With optB86b-vdW on r²SCAN geometries, we obtain for Os migration by the vacancy mechanism in TaN (P-62m) (on Ta's site, paired with a vacancy of Ta) (remark: not checked against measurements; may not be converged with the cell's size) a solute-vacancy binding energy (positive if they attract) of 0.26 eV.
Calculations on vacancy-mediated titanium diffusion in cubic Ni3Si (Pm-3m, #221) (on the Ni sublattice, in a pair with one Ni vacancy) with optB86b-vdW on r²SCAN geometries (remark: not checked against measurements) yield a solute-vacancy binding energy (positive if they attract) of 0.15 eV.
With RPBE on r²SCAN geometries, we obtain for vacancy-mediated zirconium diffusion in cubic RuTi (Pm-3m, #221) (Zr substituting for Ru together with an Ru vacancy as the initial state, whose lowest-energy solute-vacancy complex places Zr on an Ti site) (remark: not checked against measurements; a structure wasn't relaxed in its final electronic state; may not be converged with the cell's size; the host rearranges differently round the pair and the lone vacancy) a solute-vacancy binding energy (positive if they attract) of 0.65 eV.
Calculations on Ir migration by the vacancy mechanism in Mo2C (Pbcn) (on Mo's site, paired with a vacancy of Mo, axes a < c < b) with RPBE on r²SCAN geometries (remark: not checked against measurements) yield a solute-vacancy binding energy (positive if they attract) of 0.44 eV.